{"formula": "TaW2Mo", "sg": "Immm", "case": "(010) surface, 8.9 Å film", "xc": "vdW-DF3-opt1", "vacuum work function [eV]": 4.8}
{"formula": "Hf2N (dihafnium nitride)", "sg": "#58", "case": "(001) facet, 9.6 Å film", "xc": "DFT-r2SCAN", "vacuum work function [eV]": 3.3}
{"formula": "Ni2Se3Sn", "sg": "#164", "case": "(0001) facet, 15.2 Å film", "xc": "DFT-PBEsol", "vacuum work function [eV]": 4.6}
{"formula": "Ni3P", "case": "(001) film, about 10 Å thick", "xc": "DFT-HSE06", "vacuum work function [eV]": 4.2}
{"formula": "Cr3C2 (chrome carbide)", "sg": "#167", "case": "(0001) facet, 4.5 Å film", "xc": "PBEsol+SOC", "vacuum work function [eV]": 5.6}
{"formula": "WPt4Cu3", "sg": "I4/mmm", "case": "(100) surface, 9.7 Å film", "xc": "DFT-HSE06", "vacuum work function [eV]": 5.1}
{"formula": "Ta3Te2", "sg": "#139", "case": "sheet, 1 layer", "xc": "rVV10", "remark": "doubtful", "vacuum work function [eV]": 3.8}
{"formula": "GeHf4Si", "sg": "#97", "case": "(100) facet, 13.1 Å film", "xc": "DFT-PBEsol", "vacuum work function [eV]": 3.1}
{"formula": "TiNb2CN2", "sg": "I4/mmm", "case": "(110) surface, 8.7 Å film", "xc": "DFT-PBEsol", "vacuum work function [eV]": 3.3}
{"formula": "PdSnZr", "sg": "#62", "case": "(010) facet, 4.5 Å film", "xc": "rev-vdW-DF2", "vacuum work function [eV]": 4.6}
{"formula": "AuPdPtTi", "sg": "#119", "case": "(100) facet, 7.9 Å film", "xc": "r²SCAN+SOC", "vacuum work function [eV]": 4.7}
{"formula": "AuIn2Ni", "sg": "#164", "case": "(11-20) facet, 8.3 Å film", "xc": "r²SCAN+SOC", "vacuum work function [eV]": 4.3}